DFT results

Calculations on an Al2Co3B2(100) slab in #65 (4.4 Å film) with GGA-PBEsol yield an electronic density of states near the Fermi level (within about 0.2 eV) of 0.924 states/eV per atom, a spin polarization ratio near the Fermi energy of -21.40 % and a largest local magnetic moment (spin contribution) of 1.166 Bohr magnetons.
With r2SCAN+rVV10, we obtain for a RuTa2Si2(100) slab in #12 (8.6 Å film) an electronic density of states near the Fermi level (within about 0.2 eV) of 0.697 states/eV per atom.
Calculations on a GaPdMg(10-10) slab in #189 (21.3 Å film) with r2SCAN+SOC yield an electronic density of states near the Fermi level (within about 0.2 eV) of 0.326 states/eV per atom.
With r²SCAN, we obtain for Nb3ZrCN3 in #156 an electronic density of states near the Fermi level (within about 0.2 eV) of 0.414 states/eV per atom.
With SCAN+rVV10, we obtain for an Y6CSe3S2(010) slab in #12 (11.6 Å film) an electronic density of states near the Fermi level (within about 0.2 eV) of 0.585 states/eV per atom.
Calculations on an In4Rh(001) slab in #123 (12.0 Å film) with GGA-PBEsol (remark: doubtful) yield an electronic density of states near the Fermi level (within about 0.2 eV) of 0.493 states/eV per atom.
With r2SCAN+D3(BJ)+SOC, we obtain for an InAg3(10-10) slab in #194 (10.2 Å film) (remark: doubtful) an electronic density of states near the Fermi level (within about 0.2 eV) of 0.293 states/eV per atom.
Calculations on Mo2TaTi in #99 with LDA yield an electronic density of states near the Fermi level (within about 0.2 eV) of 1.048 states/eV per atom and a mean Fermi speed of 4.407 10⁵ m/s.
Calculations on a RhMg2(10-10) slab in #189 (12.9 Å film) with HSE yield an electronic density of states near the Fermi level (within about 0.2 eV) of 0.254 states/eV per atom.
Calculations on a (110) film of ThSb (about 11 Å thick, with La for the outermost Th) with HISS yield an electronic density of states near the Fermi level (within about 0.2 eV) of 0.575 states/eV per atom.
Calculations on an Al5Ni(10-10) slab in #164 (7.3 Å film) with MS0 yield an electronic density of states near the Fermi level (within about 0.2 eV) of 0.474 states/eV per atom.
With HSE, we obtain for a Ni3Nb2Si(10-10) slab in #194 (12.5 Å film) an electronic density of states near the Fermi level (within about 0.2 eV) of 0.817 states/eV per atom.
Calculations on the (010) surface of La2RhSn4 in Amm2 (4.6 Å film) with GGA-PBEsol yield an electronic density of states near the Fermi level (within about 0.2 eV) of 0.621 states/eV per atom.
Calculations on a Cr2ScTe4(001) slab in #12 (6.1 Å film) with TASK yield an electronic density of states near the Fermi level (within about 0.2 eV) of 0.522 states/eV per atom, a spin polarization ratio near the Fermi energy of 82.86 % and a largest local magnetic moment (spin contribution) of 3.863 Bohr magnetons.
Calculations on Pu (plutonium) in #70 with v2-sregTM yield an electronic density of states near the Fermi level (within about 0.2 eV) of 2.055 states/eV per atom and a mean Fermi speed of 2.480 10⁵ m/s.
With LDA, we obtain for AlCo3Mn2 in #65 an electronic density of states near the Fermi level (within about 0.2 eV) of 0.480 states/eV per atom, a spin polarization ratio near the Fermi energy of 87.19 % and a largest local magnetic moment (spin contribution) of 2.576 Bohr magnetons.